First-principles data

When Cr1 S3 Tm1 (P6₃22) is calculated with r2SCAN, without spin-orbit coupling, averaged at 300 K, over all directions, the average hole effective mass is 2.87 m0.
We ran r²SCAN on Re1 Si1 (10-11) (P-6m2) and found that its γ_surf is 2.57 J m⁻².
We ran r²SCAN on Mg3 O8 V2 (110) (Cmce) and found that its γ_surf is 1.03 J m⁻².
When Be3 Mo1 Ni1 Ta1 (01-12) (R3m) (nonmagnetic calculation) is calculated with r²SCAN, the γ_surf is 2.96 J m⁻².